Ti (titanium) [P6/mmm, hexagonal] | PBEsol+DMFT | largest lasting moment of a d shell in the paramagnet 0.127 μB | largest instantaneous moment of a d shell 1.694 μB | mass enhancement of the quasiparticles 1.212
Li6AsBi [Amm2, orthorhombic] | SevenNet-0 (machine-learned potential) | volume 19 Å³ per atom
MnWB4 [P2_1/m, monoclinic] | SevenNet-l3i5 (machine-learned potential) | energy of mixing from MnB2 and WB2 in the R-3m structure -27.57 meV/atom
Ge5S2Se2Te [Cm, monoclinic] | DFT-r2SCAN | calculated band gap 0.2 eV
ordered NbW0.5Mo0.5, (110)-oriented film, roughly 9 Å in thickness, outermost Mo sites occupied by Cu | DFT-PBEsol | mean distance to the nearest neighbour 2.653 Å | height between the outermost atoms 6.576 Å | distance from a replaced site to the nearest atom of the rest of the film 2.644 Å
TaTi2Nb12 [I4/m, tetragonal] | DFT-HSE06 | density of states within about 0.4 eV of the Fermi level 1.159 states/eV per atom | energy of mixing from TiNb4 and TaNb4 in the I4/m structure 0.406 meV/atom
HfTa5Mo6 [Immm, orthorhombic] | DFT-PBEsol | energy of formation -0.2 eV per atom
NbWMo2Se8 [Imm2, orthorhombic], neutral Mo-on-Se antisite defect (site 4 of 4), 24 atoms/cell | r2SCAN+rVV10 | mean outward shift of the defect site's first shell of neighbours -0.028 Å | largest shift of a host atom 0.264 Å
Mg2AgGaS4 [I-42m, tetragonal] | TASK | onset of strong absorption (10 per μm) 4.357 eV | reflectance at 589 nm 12.53 % | refractive index at 589 nm 2.095 | extinction coefficient at 589 nm 0.000 | refractive index at 193 nm 2.503 | extinction coefficient at 193 nm 0.696
La6AlBi [P4/mmm], Ga substituting for Al, 1 in 4 | DFT-PBEsol | density of states within about 0.4 eV of the Fermi level 1.195 states/eV per atom
Ir8Co [I4/mmm, tetragonal], neutral Co-on-Ir antisite defect (next to 2 Co and 10 Ir), 27-atom simulation cell, Ir-rich chemical potentials | MACE-MPA-0 (machine-learned potential) | defect formation energy 0.0 eV
CsSc3Cu2Te6 [C2/m, monoclinic] | HISS | calculated widest gap near the Fermi level 1.194 eV | calculated gap between filled and empty levels 1.194 eV
MgMnPd6 [I4mm, tetragonal] | PET-OMat-S (machine-learned potential) | bulk modulus 131 GPa
YPt9Ga2 [P4/mmm, tetragonal], neutral Pt vacancy (site 2 of 4), 24-site supercell, all Δμ = 0 relative to the elemental phases | DFT-HSE06 (remark: doubtful: it includes the strain energy of another functional's geometry) | defect formation energy 1.3 eV
NaLa2FeO6 [R-3, rhombohedral], Sr-on-La substitution, substituted fraction x = 1/6 | DD-r2SCANH | calculated widest gap near the Fermi level 2.181 eV | calculated gap between filled and empty levels 0.333 eV | net spin moment of the cell 10 μB | largest spin moment on one atom 2.726 μB
calcium titanate-type magnesium aluminium oxide, As-on-O substitution (next to 4 Al), substituted fraction x = 1/40 | DD-r2SCANH | calculated gap between filled and empty levels 4.031 eV | net spin moment of the cell 1 μB | largest spin moment on one atom 0.415 μB
HfZr4CN4 [I4mm, tetragonal], Pb-on-Zr substitution (site 3 of 4), substituted fraction x = 1/20 | MACE-MPA-0 (machine-learned potential) | substitution energy 6.2 eV
In4GaAl2As7 [P1, triclinic], neutral Al-on-As antisite defect (site 7 of 7), 28 atoms/cell | mBEEF (remark: doubtful: the moment doesn't fit the electron count, so bands are partly filled on this k-mesh) | net spin moment of the cell 0.558 μB | largest spin moment on one atom 0.073 μB
Hf2RhAl3 [R-3m, rhombohedral] | HISS | density of states within about 0.4 eV of the Fermi level 0.476 states/eV per atom
Mn3Co, (0001)-oriented film, roughly 8 Å in thickness, outermost Co sites occupied by Ir | v2-sregTM | density of states within about 0.2 eV of the Fermi level 1.114 states/eV per atom
CaLa2CBi [P4/mmm] | HISS | elastic constant C33 115.8 GPa | elastic constant C44 44.79 GPa | Poisson's ratio (Hill average) 0.207
Au (gold) [C2/m, monoclinic], Cu on a lattice site (site 2 of 2), substituted fraction x = 1/27 | MACE-MPA-0 (machine-learned potential) | substitution energy 0.0 eV
CsCuBr3 [I4/mmm] | TM (remark: doubtful: the gap is so narrow that the bands may be inverted) | mean electron mass 0.23 electron masses
CaRhNiSi2 [I-4m2, tetragonal], (100) slab, film thickness 7.9 Å | r2SCAN+rVV10 | density of states within about 0.2 eV of the Fermi level 0.649 states/eV per atom
MgAl2B6 [P6/mmm] | SevenNet-l3i5 (machine-learned potential) | elastic constant C44 5.79 GPa | Poisson's ratio (Hill average) 0.359
Y3Co2Ni [P4/mmm, tetragonal], (110) slab, film thickness 7.0 Å | DFT-PBEsol | surface energy 1.4 J/m²
LaY5Al4 [P4/mmm, tetragonal], (110) slab, film thickness 7.5 Å | DFT-PBEsol (remark: doubtful: the cell's symmetry or starting geometry may have kept it from a lower structure) | surface energy 1.2 J/m²
Pt3Al [P4/mbm, tetragonal], Zr-on-Al substitution, substituted fraction x = 1/8 | DFT-PBEsol | density of states within about 0.4 eV of the Fermi level 0.546 states/eV per atom
ordered Sb2Se0.5Te2.5 [Imm2, orthorhombic], neutral Sb vacancy (site 2 of 4), 30 atoms/cell | DFT-r2SCAN (remark: doubtful: the cells may differ in a second way, such as a distortion that only some of them made, so their differences needn't come from the stated change) | density of states within about 0.4 eV of the Fermi level 0.470 states/eV per atom
Pd2Cu3Ga8 [Cmmm, orthorhombic] | WC | density of states within about 0.4 eV of the Fermi level 0.315 states/eV per atom
CoPt2Ni4, (100) film, about 8 Å thick (on the ordered crystal's own axes), with Pd for the outermost Pt | DFT-r2SCAN | density of states within about 0.2 eV of the Fermi level 0.925 states/eV per atom | spin polarisation near the Fermi level -67.19 % | largest spin moment on one atom 2.130 μB
SrHfCu4Al2 [P-6m2, hexagonal], Au-on-Cu substitution (7-fold site), substituted fraction x = 1/16 | DFT-r2SCAN | lattice constant a 4.273 Å | lattice constant c 9.029 Å | mean distance from the doped site to its 7 nearest neighbours 2.780 Å | change in volume per atom 0.925 %